DFT results

formula, system, theory, remark, quadrupolar coupling C_Q(²H) [MHz], EFG tensor asymmetry
amorphous InGaZnO4, "H atom (neighbours In at 1.90 Å (which has 5 O), Zn at 1.96 Å (3 O), In at 1.98 Å (4 O); nearest O at 2.60 and 2.65 Å) at an O vacancy holding two H (charge 0; as two H on metals; the missing O was bonded to 3 In and 1 Zn; nearest metals In at 1.8 Å, Zn at 2.0 Å, In at 2.2 Å, In at 2.6 Å and Ga at 3.5 Å)", r²SCAN, "such values missed their lab check, which had only other elements; a learned potential made the glass; includes a lasting rearrangement of the glass", 0.053, 0.47